rev-vdW-DF2 gives GeBi3SbTe7 in No. 156 an E_f of -0.18 eV per atom. SevenNet-0 (machine-learned potential) gives ordered Cs0.5Na0.5Os2O6 in No. 119 (remark: doubtful; without LO-TO splitting) a highest phonon wavenumber at q = 0 (without LO–TO splitting) of 673 cm⁻¹. PBE+D3 predicts that 2H-AgGaO2 in P63/mmc has an electron effective mass m* of 0.30 m_e. SevenNet-l3i5 (machine-learned potential) predicts that HfSn3S8 in No. 47 (remark: without LO-TO splitting) has a highest phonon wavenumber at q = 0 (without LO–TO splitting) of 400 cm⁻¹. DFT (LDA) predicts that ZrWSi2 in P-6m2 has an E_f of -0.26 eV per atom. vdW-DF2 gives VReSe4 in P-6m2 a total magnetic moment per atom of 0.20 μ_B/atom. DFT-PBEsol gives HfWZr2Si4 in Pm (on the lattice of HfWTi2Si4) a mean distance to the closest neighbouring atom of 2.476 Å and an average Zr-site bond length (7 nearest neighbors) of 2.628 Å. DFT (LDA) predicts that Ti5Nb2N7 in C2/m (C2/m order with 33% unlike pairs) has a DOS within ~0.4 eV of E_F of 0.399 states/eV per atom and an E − E(C2/m order, 48% unlike pairs) of 2.116 meV atom⁻¹.